compound, symmetry, functional, remark, E_form [eV atom⁻¹]
cubic Cs₂SeI₆, #225, PET-MAD-S 1.6 (machine-learned potential), -, -1.0
Zn4Pb3Se3Te4, R3m, vdW-DF2, doubtful: it includes the strain energy of another functional's geometry, -0.4
Ni2CoSn, F-43m, r2SCAN meta-GGA, doubtful, 0.0
monoclinic Mo₄Rh₈Co₃Ru, #8, r2SCAN meta-GGA, -, -0.2
cubic UCo₂, #227, optPBE-vdW, doubtful: it includes the strain energy of another functional's geometry, -0.3
cubic CuBGe₄N₄, #215, PET-MAD-S 1.6+D3(BJ) (machine-learned potential), -, 1.3
tetragonal MnNiGe₄, #123, BEEF-vdW, -, 0.0
trigonal AlInSi₂S₆, #149, DFT-LDA, -, -0.8
Pd3Se2, R32, optB86b-vdW, -, -0.2
tetragonal YPdAl₅, #123, BLYP, -, -0.6
Sc6SnTe4S, C2/m, DFT (PBEsol), -, -1.2
rhombohedral Ga₅P₂As₂Sb, #160, PET-OMAD-S (machine-learned potential), -, -0.3